Calculated properties

bare (0001) face of cobalt, reaction Hf(NO3)4 → HfN4O12* (with its ring open), 0.84 nm² periodic slab model | r2SCAN+rVV10 | d_TS(N–O) of the bond cleaved in the reaction 1.64 Å | lower bound on ν_imag of the transition state 244 cm-1 | zero-point energy correction to the transition-state energy relative to the separated reactants -0.10 eV